* gaseous C2H5I, name: iodoethane: ωB97M-V//ωB97X-D3(BJ) (remark: not checked against measurements; spin-contaminated) VDE (anion optimizes to a loose complex of fragments) 3.06 eV
* gaseous IrCp(C2H4)(CO), name: carbonyl(cyclopentadienyl)(ethylene)iridium: B2GP-PLYP-D3(BJ)//ωB97X-D3(BJ) (remark: not checked against measurements; the ion is at best metastable) vertical detachment energy (VDE) of the anion 0.62 eV
* gaseous W(PF3), name: (trifluorophosphine)tungsten: ωB97M-V//ωB97X-D3(BJ) (remark: not checked against measurements; a ground state's spin is unsure; lacks the spin-orbit correction) vertical detachment energy (VDE) of the anion 2.12 eV
* gaseous RuOBr2, name: dibromooxoruthenium: ωB97M-V//ωB97X-D3(BJ) (remark: not checked against measurements; spin-contaminated) vertical detachment energy (VDE) of the anion 3.38 eV
* gaseous SiF3(NH2), name: aminotrifluorosilane: r2SCAN-D4//ωB97X-D3(BJ) (remark: not checked against measurements; the ion is at best metastable) vertical detachment energy (VDE) of the anion 1.74 eV
* gaseous CH2(SiCl3)2, name: bis(trichlorosilyl)methane: ωB97M-V//ωB97X-D3(BJ) (remark: not checked against measurements) vertical detachment energy (VDE) of the anion 2.85 eV
* gaseous ZrEtCl, name: chloro(ethyl)zirconium: B2GP-PLYP-D3(BJ)//ωB97X-D3(BJ) (remark: not checked against measurements; spin-contaminated) vertical detachment energy (VDE) of the anion 0.87 eV
* gaseous ScBr, name: scandium monobromide: B2GP-PLYP-D3(BJ)//ωB97X-D3(BJ) (remark: not checked against measurements) vertical detachment energy (VDE) of the anion 1.25 eV
* gaseous Te(iPr), name: isopropyltellurium: CCSD(T)//ωB97X-D3(BJ) (remark: not checked against measurements) vertical detachment energy (VDE) of the anion 1.80 eV
* gaseous Mo(EtCp)(CO)2, name: dicarbonyl(ethylcyclopentadienyl)molybdenum: B2GP-PLYP-D3(BJ)//ωB97X-D3(BJ) (remark: not checked against measurements; spin-contaminated) vertical detachment energy (VDE) of the anion 2.17 eV
* gaseous MoO(OH)2, name: dihydroxooxomolybdenum: CCSD(T)//ωB97X-D3(BJ) (remark: not checked against measurements) vertical detachment energy (VDE) of the anion 1.52 eV
* gaseous Pd(OAc)2, name: bis(acetato)palladium: ωB97M-V//ωB97X-D3(BJ) (remark: not checked against measurements; spin-contaminated) vertical detachment energy (VDE) of the anion 3.40 eV